Simulation summary

According to DFT (r2SCAN), YPdP (P6$_3$/mmc, #194) has an unscreened plasma frequency of 2.96 eV, a root mean square (RMS) electron velocity on the Fermi surface of 4.83 ×10⁵ m/s, an electrical resistivity times electron MFP of 31.3 ×10⁻¹⁶ Ω m², a plasma frequency along the direction where it is lowest of 2.69 eV, an ω$_p$,max of 3.08 eV and a figure of merit ρλ along the optimal transport axis of 26.0 ×10⁻¹⁶ Ω m².
At the DFT (r2SCAN) level, Co$_8$Pd (I4/mmm, #139) shows an unscreened plasma frequency of 6.70 eV, a root mean square (RMS) electron velocity on the Fermi surface of 5.40 ×10⁵ m/s, an electrical resistivity times electron MFP of 7.72 ×10⁻¹⁶ Ω m², a plasma frequency along the direction where it is lowest of 6.66 eV, an ω$_p$,max of 6.72 eV and a figure of merit ρλ along the optimal transport axis of 6.77 ×10⁻¹⁶ Ω m².
According to DFT (r2SCAN), Y$_6$MgRu$_5$ (Immm, #71) has an unscreened plasma frequency of 4.10 eV, a root mean square (RMS) electron velocity on the Fermi surface of 4.84 ×10⁵ m/s, an electrical resistivity times electron MFP of 15.1 ×10⁻¹⁶ Ω m², a plasma frequency along the direction where it is lowest of 3.85 eV, an ω$_p$,max of 4.24 eV and a figure of merit ρλ along the optimal transport axis of 13.6 ×10⁻¹⁶ Ω m².
At the DFT (r2SCAN) level, VCrC (P21212) shows an unscreened plasma frequency of 2.14 eV, a root mean square (RMS) electron velocity on the Fermi surface of 1.75 ×10⁵ m/s, an electrical resistivity times electron MFP of 20.0 ×10⁻¹⁶ Ω m², a plasma frequency along the direction where it is lowest of 1.71 eV, an ω$_p$,max of 2.45 eV and a figure of merit ρλ along the optimal transport axis of 16.1 ×10⁻¹⁶ Ω m².
At the DFT (r2SCAN) level, BaPt$_2$CuZn$_4$ (R$\bar{3}$m, #166) shows an unscreened plasma frequency of 4.16 eV, a root mean square (RMS) electron velocity on the Fermi surface of 4.72 ×10⁵ m/s, an electrical resistivity times electron MFP of 14.9 ×10⁻¹⁶ Ω m², a plasma frequency along the direction where it is lowest of 2.93 eV, an ω$_p$,max of 4.65 eV and a figure of merit ρλ along the optimal transport axis of 12.0 ×10⁻¹⁶ Ω m².
According to DFT (r2SCAN), TcRu (P-6m2) has an unscreened plasma frequency of 8.09 eV, a root mean square (RMS) electron velocity on the Fermi surface of 6.48 ×10⁵ m/s, an electrical resistivity times electron MFP of 5.05 ×10⁻¹⁶ Ω m², a plasma frequency along the direction where it is lowest of 7.89 eV, an ω$_p$,max of 8.47 eV and a figure of merit ρλ along the optimal transport axis of 4.48 ×10⁻¹⁶ Ω m².
At the DFT (r2SCAN) level, Cu$_7$Cd$_4$As (Pnnm, #58) shows an unscreened plasma frequency of 4.22 eV, a root mean square (RMS) electron velocity on the Fermi surface of 5.81 ×10⁵ m/s, an electrical resistivity times electron MFP of 17.6 ×10⁻¹⁶ Ω m², a plasma frequency along the direction where it is lowest of 4.03 eV, an ω$_p$,max of 4.38 eV and a figure of merit ρλ along the optimal transport axis of 16.4 ×10⁻¹⁶ Ω m².
At the DFT (r2SCAN) level, Cu8Ge (I4/mmm) shows an unscreened plasma frequency of 7.14 eV, a root mean square (RMS) electron velocity on the Fermi surface of 9.08 ×10⁵ m/s, an electrical resistivity times electron MFP of 9.00 ×10⁻¹⁶ Ω m², a plasma frequency along the direction where it is lowest of 6.93 eV, an ω$_p$,max of 7.54 eV and a figure of merit ρλ along the optimal transport axis of 7.91 ×10⁻¹⁶ Ω m².